Calculated properties

1. NbPdSi [Pnma], platinum substituting for palladium (Pt(Pd)), 1/8 substitution: MS-B86bl (remark: doubtful: it includes the strain energy of another functional's geometry) substitutional energy -0.41 eV
2. YMnAu4, (110) film, about 8 Å thick, with Cu for the outermost Au: r2SCAN (remark: doubtful) density of electronic states g(E) within roughly 0.2 eV on either side of the Fermi level 0.519 states/eV per atom, spin polarization near the Fermi level -8.26 %
3. RuWO5 [Amm2], S substituting for O (next to 2 Ru and 1 W), 1 in 20: AM05 (remark: doubtful: it includes the strain energy of another functional's geometry) substitutional energy 2.92 eV
4. Ru₂CoCuAl₄ [P4mm], (110) facet, d_slab = 4.2 Å: HSE06 density of electronic states g(E) within roughly 0.2 eV on either side of the Fermi level 0.346 states/eV per atom, spin polarization near the Fermi level -2.99 %, maximum local spin moment 1.736 μ_B
5. CaFeC, (100) thin film, ≈12-Å-thick layer with the outermost Ca substituted by Sr, indices in the ordered crystal's lattice basis: PBEsol computed electronic band gap 0.00 eV
6. Ba₅Sb₄ [Cmce], (001) facet, d_slab = 13.5 Å: LDA (remark: doubtful: it includes the strain energy of another functional's geometry) E_surf 0.54 J m-2
7. KFeSSe [P2], neutral selenium-site vacancy (V(Se)), supercell size: 32 atoms: PBEsol (remark: doubtful: it relaxed to a cell whose proportions differ from the given one's by over 8%) net magnetic moment of the simulation cell (spin only) 0.000 μ_B, maximum local spin moment 2.617 μ_B
8. La₂Zn₃Al₆ [P6̄2m], (101̄0) facet, d_slab = 13.4 Å: mBEEF computed electronic band gap 0.00 eV